{"formula": "Cs2(O2)Br", "sg": "C2/m", "case": "(100) surface", "xc": "r2SCAN+rVV10", "surface energy per unit area [J m⁻²]": 0.27}
{"formula": "Al₅Sb₃Te₃(131̄) slab", "sg": "Cm", "xc": "r²SCAN", "surface energy per unit area [J m⁻²]": 0.59}
{"formula": "MgHg2Cd2Te5", "sg": "I-4m2", "case": "(001) surface", "xc": "r2SCAN+rVV10", "remark": "may be polar", "surface energy per unit area [J m⁻²]": 1.06}
{"formula": "La₄ThSbTe₄(001) slab", "sg": "I4/m", "xc": "r2SCAN+rVV10", "surface energy per unit area [J m⁻²]": 0.63}
{"formula": "Mg₃MoO₆(011̄2) slab", "sg": "R3̄", "xc": "r²SCAN", "surface energy per unit area [J m⁻²]": 1.10}
{"formula": "zinc-blende ZnS", "sg": "F-43m", "case": "(110) surface", "xc": "r2SCAN+rVV10", "surface energy per unit area [J m⁻²]": 0.69}
{"formula": "Heusler Ru₂MnGa(100) slab", "sg": "Fm3̄m", "xc": "r²SCAN", "surface energy per unit area [J m⁻²]": 2.61}
{"formula": "Li3Mg4Ni", "sg": "P4/mmm", "case": "(103) surface", "xc": "r²SCAN", "surface energy per unit area [J m⁻²]": 0.82}
{"formula": "cubic ZrOS(210) slab", "xc": "r²SCAN", "surface energy per unit area [J m⁻²]": 1.06}
{"formula": "breyite (CaSiO3)", "sg": "P-1", "case": "(001) surface", "xc": "r²SCAN", "surface energy per unit area [J m⁻²]": 0.50}
{"formula": "BaPd2S4", "sg": "P21/m", "case": "(001) surface", "xc": "r²SCAN", "remark": "perhaps lowered by a distortion", "surface energy per unit area [J m⁻²]": 0.33}
{"formula": "La2MgIn8", "sg": "P4/mmm", "case": "(113) surface", "xc": "r²SCAN", "surface energy per unit area [J m⁻²]": 0.66}
{"formula": "Ag₂CdSnTe₄(100) slab", "sg": "I4̄", "xc": "r²SCAN", "surface energy per unit area [J m⁻²]": 0.36}
{"formula": "LiCaNi2Ge2", "sg": "Pmn21", "case": "(011) surface, no spin", "xc": "r²SCAN", "surface energy per unit area [J m⁻²]": 0.84}
{"formula": "PrPdSb(0001) slab", "sg": "P6₃/mmc", "xc": "r²SCAN", "surface energy per unit area [J m⁻²]": 1.19}
{"formula": "orthorhombic perovskite CaMnO₃(101) slab", "xc": "r2SCAN+U+rVV10", "remark": "may be polar", "surface energy per unit area [J m⁻²]": 1.68}